rev-vdW-DF2 predicts that CO/Ru(0001) with 5.9 CO nm⁻² preadsorbed (slab cell with a surface area of 1.02 nm²) has a net QTAIM charge on the adsorbate of -0.21 e, an adsorption-induced work function change of 0.10 eV and a highest unscaled harmonic adsorbate frequency ω_max of 1963 cm-1.

rev-vdW-DF2 gives CNH2 on Mo(110) a net QTAIM charge on the adsorbate of -0.80 e, an adsorption-induced work function shift Δφ for a surface area of 1.12 nm² per adsorbate of -0.54 eV and a highest unscaled harmonic adsorbate frequency ω_max of 3421 cm-1.